* Y2MgSi2 (P4/mbm, no. 127): DFT (r2SCAN) ρ × λ (worst axis) 46.2 ×10⁻¹⁶ Ω m²
* Sr2Au2Ga (C2/m): DFT (r2SCAN) Fermi-level DOS projected onto Sr 4d orbitals (per eV per Sr atom) 0.70, Fermi-level DOS projected onto Au 5d orbitals (per eV per Au atom) 0.079, Fermi-level DOS projected onto Ga 4s orbitals (per eV per Ga atom) 0.047, Fermi-level DOS projected onto Ga 4p orbitals (per eV per Ga atom) 1.00